DFT results

crystal & symmetry & system & theory & remark & result \\
\hline
GaN (gallium mononitride) & - & B dopant on a Ga site adjacent to a Fe dopant on a Ga site (B$_{Ga}$–Fe$_{Ga}$), charge +1, spin 3, about C1 symmetry, nucleus: Ga with 4 N at 1.95 to 1.96 Å, 3.23 Å from the atom with the most spin & r²SCAN on HSE06 geometries & a state with opposed spins is lower; not HSE06's ground state & nuclear quadrupole coupling constant (NQCC) of gallium-69 -2.62 MHz; site spin magnetisation (Voronoi-cell integration) 0.011 electrons \\
reaction Ir(C2H4)2(Cp)* → Ir(C2H4)2* + (Cp)* on Ir(211) precovered with 7.7 CO per nm² & - & slab area 1.82 × 10⁻¹⁴ cm² per cell & optB88-vdW//rev-vdW-DF2 & the same calculation in rev-vdW-DF2 missed its lab check on clean surfaces' barriers; the barrier may be too high, as the path starts above the reactants' lowest state; DFT didn't follow the whole path & E$_{TS}$ − E$_{IS}$, with the adsorbed reactant as initial state 2.67 eV; TS energy vs. gas-phase reactant 0.93 eV \\
CoAl (cobalt monoaluminide) & Pm$\bar{3}$m & stretched along [100] with all other stress components relaxed to a constant 4 GPa hydrostatic pressure, stress and strain in excess of their hydrostatic values & RPBE & - & true tensile stress at 1% strain 1.89 GPa; true tensile stress at 2.5% strain 4.24 GPa; true tensile stress at 5% strain 7.38 GPa; true tensile stress at 7.5% strain 10.0 GPa; true tensile stress at 10% strain 12.4 GPa; true tensile stress at 12.5% strain 13.9 GPa \\
monoclinic hafnium(IV) oxide & - & Sc dopant on a Hf site adjacent to H at an interstitial site (Sc$_{Hf}$–H$_{i}$), charge -1, spin 1/2, about C1 symmetry, nucleus: O with 1 H at 0.99 Å, 1 Sc at 2.12 Å and 2 Hf at 2.19 to 2.21 Å, 2.19 Å from the atom with the most spin & hybrid DFT (HSE06) & this charge is never the stable one & ¹⁷O HFC principal value A$_{ii}$ (lowest in magnitude) -26.7 MHz; ¹⁷O A-tensor eigenvalue of intermediate magnitude -27.2 MHz; principal component of A(¹⁷O) with the largest absolute value -55.2 MHz; core-polarization contribution to the ¹⁷O isotropic hyperfine coupling constant 6.84 MHz \\